First-principles data

1. a-InGaZnO$_{4}$ obtained at a quenching rate of 3 K ps⁻¹, O atom (bonded to 2 Ga and 1 Zn; 3.00 Å from the defect) at an O vacancy (charge +2; the missing O was bonded to 1 In and 2 Ga; nearest metals Ga at 2.4 Å, Zn at 2.7 Å, Ga at 2.7 Å, In at 2.8 Å and Zn at 2.8 Å): LAK on r2SCAN geometries (remark: such values missed their lab check; a learned potential made the glass) oxygen-17 quadrupolar coupling C_Q 4.88 MHz